Computed values

CrCo (space group Pmma, no. 51), (001)-oriented surface, film thickness 17.2 Å by MEAM (force field) => surface energy γ 1.83 J/m^2
CoPt3Ni2 (space group C2/m, no. 12), (100)-oriented surface, film thickness 6.5 Å by MACE-MPA-0 (machine-learned potential) => surface energy γ 1.57 J/m^2
La6ZnGa5 (space group Immm), (001) surface, 7.9 Å film by PET-MAD-S 1.6 (machine-learned potential) => surface energy γ 0.87 J/m^2
Fr2RbSb (space group P63/mmc, no. 194), (0001)-oriented surface, film thickness 18.0 Å by GGA-PBEsol => surface energy γ 0.12 J/m^2
Rh3Sn4 (space group R-3m, no. 166), (11-20)-oriented surface, film thickness 10.2 Å by HSE (remark: doubtful: it includes the strain energy of another functional's geometry) => surface energy γ 1.20 J/m^2
triiron silicide (space group P63/mmc, no. 194), (0001)-oriented surface, film thickness 6.1 Å by SevenNet-0 (machine-learned potential) => surface energy γ 1.78 J/m^2
AuAl8 (space group I4/mmm), (001) surface, 6.0 Å film by GGA-PBEsol => surface energy γ 1.08 J/m^2
Z-phase TaCrN (space group P4/nmm, no. 129), (101)-oriented surface, film thickness 11.1 Å by GGA-PBEsol => surface energy γ 3.82 J/m^2